r2SCAN+SOC gives the ZnHf₅ (0 1 0) surface in #65 (6.5 Å thick film) a WF of 3.84 eV.

PBEsol+DMFT predicts that AlCo₂ in #140 has a largest long-lived d-shell local moment in the paramagnetic state of 0.632 μB, a max. d-shell μ_inst of 1.502 μB and a quasiparticle mass renormalization of 2.214.

DFT (r2SCAN) gives the WAs₂ (0 1 0) surface in #12 (6.6 Å thick film) a WF of 4.83 eV.

HISS predicts that Mo₂W₄Nb in #42 has a computed Eg of 0.00 eV.